First-principles data

## EuTl<sub>2</sub>Sn (space group Cmcm, no. 63)
r²SCAN results
formation energy: -0.39 eV per atom

## Mn<sub>2</sub>Pt<sub>5</sub>Zn (space group Pbam, no. 55)
r²SCAN results
formation energy: -0.60 eV per atom

## La<sub>2</sub>ZnAs<sub>4</sub> (space group I-4m2, no. 119)
r²SCAN results
formation energy: -1.08 eV per atom

## SnSeS (space group Pmn21)
r2SCAN+rVV10 results
formation energy: -0.47 eV per atom

## SrAu<sub>5</sub>Ga<sub>2</sub> (space group Immm, no. 71)
r²SCAN results
formation energy: -0.42 eV per atom

## Hf<sub>2</sub>Pd<sub>3</sub>Pt<sub>3</sub> (space group Pmmm, no. 47)
r²SCAN results
formation energy: -1.03 eV per atom

## MnFeGe (space group Pmmn, no. 59)
r²SCAN results
formation energy: -0.17 eV per atom

## Cs<sub>2</sub>Mo<sub>3</sub>O(PO<sub>4</sub>)(P<sub>2</sub>O<sub>7</sub>)<sub>2</sub> (space group P2<sub>1</sub>/m, no. 11)
r2SCAN+U results
formation energy: -2.42 eV per atom

## Y<sub>4</sub>RuZn (space group C2/c, no. 15)
r²SCAN results
formation energy: -0.29 eV per atom

## Cs<sub>4</sub>Np<sub>3</sub>O<sub>10</sub> (space group I4/mmm, no. 139)
r2SCAN+U results
formation energy: -2.76 eV per atom

## Ag<sub>4</sub>MgO<sub>6</sub> (space group R-3m, no. 166)
r²SCAN results
formation energy: -0.57 eV per atom

## CuInHfTe<sub>2</sub>S (space group Cmcm, no. 63)
r²SCAN results
formation energy: -0.74 eV per atom

## RbNaPu<sub>2</sub>Cl<sub>8</sub> (space group P2/m, no. 10)
r2SCAN+rVV10 results
formation energy: -2.35 eV per atom

## C<sub>12</sub>H<sub>12</sub>FeO<sub>6</sub> (space group P2<sub>1</sub>/c, no. 14)
r2SCAN+rVV10 results
formation energy: -0.47 eV per atom

## LaPdZnGa<sub>2</sub> (space group I-4m2, no. 119)
r²SCAN results
formation energy: -0.70 eV per atom

## Mn<sub>2</sub>Pd<sub>7</sub>Au<sub>2</sub> (space group Imm2, no. 44)
r²SCAN results
formation energy: -0.22 eV per atom